Simulation summary

Within r²SCAN, WFeNi2 in I-4m2 is found to have an unscreened Drude plasma energy of 4.25 eV, a lowest volume plasmon energy Ep of 16.59 eV, an opaque-surface solar absorptance α_sol of 40 %, a T_vis of a 10 nm film of 12 %, a hyperbolic bandwidth of 0.00 eV and an average interband ε₂ between 800 and 2500 nm of 37.
Within r²SCAN, Pd6AgGe in P4/mmm is found to have an unscreened Drude plasma energy of 4.80 eV, a lowest unscreened intraband plasma energy over electric-field directions of 4.46 eV, a LSPR quality factor −ε′/ε″ (λ = 633 nm) of 0.40, an opaque-surface solar absorptance α_sol of 34 %, a T_vis of a 10 nm film of 25 % and a hyperbolic bandwidth of 0.00 eV.
BaLa3Se4 in Cmmm was studied in r2SCAN+rVV10, where its unscreened Drude plasma energy equals 4.20 eV, its lowest unscreened intraband plasma energy over electric-field directions equals 4.05 eV, its lowest volume plasmon energy Ep equals 10.86 eV, its opaque-surface solar absorptance α_sol equals 52 %, its T_vis of a 10 nm film equals 76 % and its hyperbolic bandwidth equals 0.00 eV.
Y2Pt2Bi in P4/mbm was studied in r²SCAN, where its unscreened Drude plasma energy equals 4.76 eV, its lowest unscreened intraband plasma energy over electric-field directions equals 3.69 eV, its lowest volume plasmon energy Ep equals 10.12 eV, its LSPR quality factor −ε′/ε″ (λ = 633 nm) equals 0.34, its opaque-surface solar absorptance α_sol equals 38 % and its T_vis of a 10 nm film equals 25 %.
Pt2RhIn in I4/mmm was studied in r²SCAN, where its unscreened Drude plasma energy equals 5.21 eV, its lowest unscreened intraband plasma energy over electric-field directions equals 5.13 eV, its lowest volume plasmon energy Ep equals 20.63 eV, its LSPR quality factor −ε′/ε″ (λ = 633 nm) equals 0.12, its opaque-surface solar absorptance α_sol equals 37 % and its T_vis of a 10 nm film equals 18 %.
Within r²SCAN, Hf2TaGe6 in C222 is found to have an unscreened Drude plasma energy of 4.68 eV, a lowest unscreened intraband plasma energy over electric-field directions of 4.44 eV, a lowest volume plasmon energy Ep of 18.79 eV, an opaque-surface solar absorptance α_sol of 41 %, a T_vis of a 10 nm film of 15 % and a hyperbolic bandwidth of 0.00 eV.
AuBiAs2 in C2/m was studied in r²SCAN, where its unscreened Drude plasma energy equals 6.22 eV, its lowest unscreened intraband plasma energy over electric-field directions equals 5.52 eV, its lowest volume plasmon energy Ep equals 16.68 eV, its LSPR quality factor −ε′/ε″ (λ = 633 nm) equals 0.25, its opaque-surface solar absorptance α_sol equals 37 % and its T_vis of a 10 nm film equals 24 %.
Within r²SCAN, HfTa6Mo2 in C2/m is found to have an unscreened Drude plasma energy of 5.14 eV, a lowest unscreened intraband plasma energy over electric-field directions of 3.76 eV, a lowest volume plasmon energy Ep of 21.28 eV, a LSPR quality factor −ε′/ε″ (λ = 633 nm) of 0.09, an opaque-surface solar absorptance α_sol of 37 % and a T_vis of a 10 nm film of 26 %.
ScPd2Sn2 in Pmmn was studied in r²SCAN, where its unscreened Drude plasma energy equals 3.86 eV, its lowest unscreened intraband plasma energy over electric-field directions equals 2.27 eV, its lowest volume plasmon energy Ep equals 13.14 eV, its opaque-surface solar absorptance α_sol equals 44 %, its T_vis of a 10 nm film equals 24 % and its hyperbolic bandwidth equals 0.00 eV.
PdAuGe2 in P-3m1 was studied in r²SCAN, where its unscreened Drude plasma energy equals 6.85 eV, its lowest unscreened intraband plasma energy over electric-field directions equals 6.31 eV, its lowest volume plasmon energy Ep equals 11.48 eV, its LSPR quality factor −ε′/ε″ (λ = 633 nm) equals 0.76, its opaque-surface solar absorptance α_sol equals 27 % and its T_vis of a 10 nm film equals 21 %.
Within r2SCAN+rVV10, Sc3Te2Se2 in C2/m is found to have an unscreened Drude plasma energy of 2.90 eV, a lowest unscreened intraband plasma energy over electric-field directions of 2.62 eV, a lowest volume plasmon energy Ep of 1.11 eV, a transparency window width above the plasmon energy of 0.00 eV, an opaque-surface solar absorptance α_sol of 69 % and a T_vis of a 10 nm film of 53 %.
Within r²SCAN, Ca2GaGe in P21/m is found to have an unscreened Drude plasma energy of 2.59 eV, a lowest unscreened intraband plasma energy over electric-field directions of 1.58 eV, a lowest volume plasmon energy Ep of 12.73 eV, an opaque-surface solar absorptance α_sol of 57 %, a T_vis of a 10 nm film of 28 % and a hyperbolic bandwidth of 0.22 eV.